First-principles data

When C10H15ClN4O2S (P-1) is calculated with r²SCAN+rVV10, the quadrupole coupling size (Cl) is 7.97 MHz and the highest NQR line (Cl) is 4.36 MHz.
We ran r²SCAN on Sr2IrZn3Ga4 (P-4m2) and found that its reflectance (450 nm) is 49 %, its reflectance (550 nm) is 57 %, its reflectance (633 nm) is 70 % and its reflectance (650 nm) is 71 %.
We ran r²SCAN+U on GaNbVO6 (P4_2nm) and found that its energy above hull is 31 meV/atom and its density is 5.45 g/cm³.
When Tl5IF4 (C2/m) is calculated with r²SCAN+rVV10, the nearest neighbours (Tl–F) is 2.47 Å and the nearest neighbours (Tl–I) is 3.30 Å.
We ran r²SCAN+rVV10 on SnSiSe3 (P-31m) and found that its absorption of a small sphere in water (400 to 700 nm) is 8.0 μm²/μm³ and its absorption of a small sphere in water (700 to 1350 nm) is 2.9 μm²/μm³.
When Ti2Ni3PdAl2 (P-4m2) is calculated with r²SCAN, the theoretical band gap is 0.0 eV.
When Nb5Ir7 (Pmm2) is calculated with r²SCAN, the mean interband ε2 from 800 to 2500 nm is 58.
When LaMgGa2Al2 (P-3m1) is calculated with r²SCAN (remark: metallic, and in good metals electrons carry most of the heat), the bulk over shear modulus is 2.04, the longitudinal sound speed is 4.87 km/s, the transverse sound speed is 2.65 km/s, the mean sound speed is 2.95 km/s, the Debye temperature is 320 K and the minimum lattice thermal conductivity is 0.75 W/(m K).